{"compound": "In6Pd6Ca", "space_group": "C2/m", "system": "neutral indium vacancy (14-fold site), 26-atom supercell, elemental reference states", "method": "HSE", "remark": "doubtful: it includes the strain energy of another functional's geometry", "defect formation energy [eV]": 1.9}
{"compound": "HfScN2", "space_group": "P63/mmc", "system": "neutral boron interstitial, supercell size: 32 atoms", "method": "r²SCAN", "largest shift of a host atom [Å]": 1.545}
{"compound": "Sn2In3PdCa3", "space_group": "P-62m", "method": "SevenNet-l3i5 (machine-learned potential)", "bulk modulus [GPa]": 43}
{"compound": "MnBaS2O8", "space_group": "R-3", "system": "neutral manganese interstitial, supercell size: 36 atoms", "method": "GGA-PBEsol", "largest spin moment on one atom [μB]": 4.339}
{"compound": "Ni2Co3O8", "space_group": "C2/m", "system": "neutral oxygen vacancy (next to 3 Co), supercell size: 26 atoms", "method": "r²SCAN", "remark": "doubtful", "mean outward shift of the defect site's first shell of neighbours [Å]": -0.002, "largest shift of a host atom [Å]": 0.156}
{"compound": "PtNbS2TeSe", "space_group": "P1", "method": "HSE06+D3(BJ)", "calculated band gap [eV]": 0.0}
{"compound": "Zn6HfSc5", "system": "(010) thin film, around 14 Å thick, {110} surface in the parent cubic setting, substitutional Zr on the outermost Sc sites", "method": "HSEsol", "density of states within about 0.2 eV of the Fermi level [states/eV per atom]": 0.678}
{"compound": "Ca2In2S5", "space_group": "P-3m1", "system": "sheet, 2 layers", "method": "HSE06+D3", "mean electron mass [electron masses]": 0.21}